When Mg6SiGe3 [Amm2] is calculated with LAK, the N(E) within ~0.4 eV of E_F is 0.262 states/eV per atom.

We ran r²SCAN on NiAuSn4 [P4/mmm] and found that its N(E) within ~0.4 eV of E_F is 0.424 states/eV per atom, its Hill shear modulus is 13.01 GPa, its Young's modulus E in the Hill approximation is 37.09 GPa, its stiffness matrix element C11 is 112.7 GPa, its stiffness matrix element C12 is 76.22 GPa and its stiffness matrix element C13 is 60.46 GPa.

When Ru5Co3 [P3m1] is calculated with OFR2, the N(E) within ~0.4 eV of E_F is 1.027 states/eV per atom, the spin polarization near the Fermi level is -6.67 % and the largest atomic spin magnetic moment is 1.473 μ_B.

We ran GGA-PBEsol on Ca2IrPt3Al4 [C222] and found that its N(E) within ~0.4 eV of E_F is 0.421 states/eV per atom.

We ran rVV10 on SnPtS2Te2 [Pm] (remark: doubtful: it relaxed to a cell whose proportions differ from the given one's by over 8%) and found that its N(E) within ~0.4 eV of E_F is 0.282 states/eV per atom, its Hill shear modulus is 20.53 GPa, its Young's modulus E in the Hill approximation is 53.46 GPa and its ν (Hill average) is 0.302.

We ran GGA-PBEsol on the Ta_Mo defect (site 2 of 2) in NaMoO2 [P-1] (1 in every 8 substituted) and found that its N(E) within ~0.4 eV of E_F is 0.158 states/eV per atom.

When FeCu2Al4 [I4/mmm] is calculated with HSEsol, the N(E) within ~0.4 eV of E_F is 0.343 states/eV per atom.

When V6MoFe [P4/mmm] is calculated with WC, the N(E) within ~0.4 eV of E_F is 1.069 states/eV per atom.

When the Sb_In^× defect (site 3 of 3) in ordered InAs0.4Sb0.6 [C2/m] (30-atom host supercell) is calculated with DFT-LDA, the N(E) within ~0.4 eV of E_F is 0.503 states/eV per atom.

When the O_i^× defect in Zr5N2 [P-1] (28-atom host supercell) is calculated with r²SCAN, the N(E) within ~0.4 eV of E_F is 0.594 states/eV per atom.

We ran TM on the Ni_Sn defect in CoSn2 (cobalt distannide) [I4/mcm] (6.25% Ni substitution) and found that its N(E) within ~0.4 eV of E_F is 0.685 states/eV per atom.

When the As_Te defect (site 4 of 4) in a sheet of ordered Zr0.5Ti0.5SeTe (1 in every 12 substituted) is calculated with HISS, the N(E) within ~0.4 eV of E_F is 0.086 states/eV per atom.